Ru(0001)-(1×1)-H with H in all fcc hollows, surface Ru atom (bonded to 2 H and 9 Ru; level with the adsorbate-free surface's top heavy atom; one of 3 alike) beside reacted SiMe3(NEt2) (turned into C7H20NSi (with H from the slab, with no bond to the surface)), 0.99 nm⁻² coverage by r2SCAN+rVV10 (remark: other products may be lower) → Ru-H bond length (min) 1.88 Å, Ru-H bond length (max) 1.89 Å, length of the shortest ruthenium–ruthenium bond 2.59 Å, maximum Ru–Ru bond length 2.72 Å
PtSi (Pnma, #62), freestanding 0.9-nm-thick (010)-oriented thin film, 5 monolayers by PBEsol on rescaled r2SCAN geometries (remark: not checked against measurements) → energy per atom relative to the bulk crystal at 0 K 0.351 eV/atom, excess energy per unit nominal surface area at 0 K 1.70 J/m^2
ZnGaInO<sub>4</sub> (P2/m, #10), nitrogen–aluminum defect pair (N<sub>O</sub>–Al<sub>Zn</sub>), Ga and Zn ordered in rows, charge +1, spin 1/2, on the O site with 2 Ga and 2 Zn at a mean 2.03 Å, about Cs symmetry, nucleus: O with 1 Al at 1.84 Å and 3 In at 2.22 to 2.23 Å, 2.7 Å from the atom with the most spin by HSE06 hybrid DFT → isotropic hyperfine parameter a for ¹⁷O -10.2 MHz, axial component of the ¹⁷O hyperfine tensor, (A∥ − A<sub>iso</sub>)/2 -6.20 MHz, C<sub>Q</sub>(¹⁷O) 0.23 MHz, η 0.46, Voronoi atomic spin population ρ 0.034 electrons, N<sub>s</sub>↑ − N<sub>s</sub>↓ in the atom's PAW sphere 0.001 electrons
OH-terminated α-cristobalite SiO<sub>2</sub>(101) bearing 4.9 single Si–OH groups per square nanometer, Cl atom (in Cl3H2HfO3Zr; bonded to Hf; accepting an H bond from O; one of 3 alike) of the adsorbed product of the step Zr-O-H* + HfCl4 → Zr-O-HfCl3* + HCl (earlier: ZrCl4 binds at O-H and loses Cl as HCl, then H2O replaces the grafted group's Cl with OH, releasing HCl (three times)), 0.61 nm⁻² coverage by r2SCAN+rVV10 (remark: the product may have lower forms) → Cl-Hf bond distance 2.41 Å, accepted H-bond length (H···acceptor, O donor) 2.41 Å, height above the topmost non-hydrogen atom of the adsorbate-free surface 2.1 Å
a free-standing (101) film of 8 cation layers cut from polar orthorhombic (Pca21) HfO2, polar axis c, with 4 H2O taken up on each face and 1 × (H⁺ taken off on the positive face and H⁺ added on the negative face) per 36 Å² cell by r2SCAN+rVV10 (remark: not checked against measurements) → mean Bader charge of H2O bound to no cations (at the polarization's negative face) 0.00 e, mean metal–H<sub>2</sub>O distance for H<sub>2</sub>O bonded to 1 metal atom at the negative polar face 2.32 Å, average QTAIM charge of H<sub>2</sub>O with 1 cation neighbor at the surface with negative polarization charge 0.00 e
silicon (100) surface, 2×1 dimer reconstruction, with one hydrogen atom on each dimer atom, reaction Ru(cymene)(chd) → Ru(cymene)* + chd (Ru(cymene)(chd) = (1,3-cyclohexadiene)(p-cymene)ruthenium), A = 1.18 nm² per cell by rev-vdW-DF2//r2SCAN+rVV10 (remark: r2SCAN+rVV10 missed its lab check on barriers; a lower path may exist; crowded by its periodic images) → activation energy from the adsorbed state 1.42 eV, apparent activation energy relative to the separated reactants 0.68 eV
splitting of Al(OH)F(H<sub>2</sub>O)-OAl(OH)<sub>2</sub>(H<sub>2</sub>O) (Al<sub>2</sub>O<sub>3</sub> model cluster) at the Al–O bond by H<sub>2</sub>O<sub>2</sub> (its O–O bond remaining unbroken) under aqueous conditions, 3 additional explicit waters, etchant concentration 1 mol/L, via initial coordination of the entering group to the metal by ωB97M-V/SMD//B3LYP-D4 (remark: this method missed its lab check; includes the metal's uptake of water; the metal may hold too few waters; forms with a further bridge, which can be much lower, were left out) → electronic complexation energy (reactant complex minus separated reactants) -81.7 kJ mol⁻¹, electronic energy of the first saddle point (Al–O bond formation) measured from the separated reactants -80.7 kJ mol⁻¹, first-intermediate electronic energy (after the metal binds a new group other than water, before bond cleavage) referenced to the reactants at infinite separation -90.5 kJ mol⁻¹, electronic energy of the second saddle point (3 H transferred) relative to the separated-reactant asymptote -56.7 kJ mol⁻¹, electronic energy of the second intermediate (bond intact, new non-water ligand on the metal) relative to separated reactants -103.4 kJ mol⁻¹, relative electronic energy of TS3 (Al-O scission, separated reactants set to zero) -56.8 kJ mol⁻¹
gas-phase dissociation Te(vinyl)Cl → TeCl + C2H3 by CCSD(T)//ωB97X-D3(BJ) (remark: not checked against measurements) → dissociation energy at 0 K 2.60 eV
wurtzite GaN (P63mc), interstitial N next to interstitial N, charge +2, Cs symmetry by HSE06 at r2SCAN's lattice (remark: the defect has a further local mode, which wasn't calculated) → d<sub>min</sub>(N–N) at the defect 1.262 Å
lutetium-doped Al<sub>0.83</sub>Sc<sub>0.17</sub>N, hexagonal BN-like polymorph with planarity enforced, 8.33% cation-site doping, fully relaxed Al<sub>36</sub>Sc<sub>8</sub>Lu<sub>4</sub>N<sub>48</sub> supercell, one special quasi-random structure by DFT (PBEsol) (remark: not checked against measurements) → lattice constant a 3.415 Å, lattice constant c 4.281 Å
near-interface V_N, Si<sub>3</sub>N<sub>4</sub> on the polar faces of GaN, 1.2 Å into amorphous Si<sub>3</sub>N<sub>4</sub> from interface 1 (Ga face, (0001), of GaN), site bonded to 1 Ga + 2 Si by HISS (remark: one site in one model; the same calculation in HSE06 missed its lab check) → spacing of the (q/q−1) and (q+1/q) charge transition levels, U_eff = ε(q/q−1) − ε(q+1/q), at q = +2 -0.68 eV, spacing of the (q/q−1) and (q+1/q) charge transition levels, U_eff = ε(q/q−1) − ε(q+1/q), at q = +1 2.23 eV, spacing of the (q/q−1) and (q+1/q) charge transition levels, U_eff = ε(q/q−1) − ε(q+1/q), at q = 0 0.20 eV
Ge-terminated Si(001)-(2×1), clean apart from the reaction site, with Ge as the top atomic layer, reaction SiH3* → SiH2* + H* (decomposition of an adsorbed fragment; the group's H moves to a surface Ge atom that is three or more bonds from its site, and its Si atom bonds to a surface Ge atom that is two bonds from its site) at the two atoms of one dimer (Ge-SiH3 and Ge-H), A = 2.36 nm² per surface cell by HSE06-D3(BJ)//r2SCAN+rVV10 (remark: not checked against measurements) → energy of reaction to the product, lowest-energy site found -0.30 eV